First-principles data

[r²SCAN] Zn2HfO4 [C2/m]: elastic bulk modulus = 85 GPa
[r²SCAN] Y5Ir3 [P6_3/mcm]: elastic bulk modulus = 89 GPa
[r²SCAN] PbZrO3 [I4/mcm]: elastic bulk modulus = 163 GPa; vs experiment: PbZrO3 (Pbam): bulk modulus = 102 GPa
[r²SCAN] thortveitite-type Mg2As2O7 [C2/m]: elastic bulk modulus = 114 GPa
[r²SCAN] sodalite-type Sr4Al6O12(SO4) [I-43m]: elastic bulk modulus = 91 GPa
[r²SCAN] La3AlC [Pm-3m] (remark: In frozen waves, with the same functional and other k-points, the mode nearest to the one at 261i cm⁻¹ lies at 249i, so that frequency is doubtful): elastic bulk modulus = 58 GPa
[r²SCAN] Ba4SnF10 [I4/m]: elastic bulk modulus = 64 GPa
[r2SCAN+rVV10] V2MoO8 [Cmm2]: elastic bulk modulus = 74 GPa
[r²SCAN] Ba3GeO5 [R3m]: elastic bulk modulus = 73 GPa
[r2SCAN+rVV10] PbSn3Te4 [Pm-3m]: elastic bulk modulus = 46 GPa
[r²SCAN] BaTa6O16 [Amm2]: elastic bulk modulus = 206 GPa
[r2SCAN+rVV10] Ge3As2Te6 [R-3m]: elastic bulk modulus = 39 GPa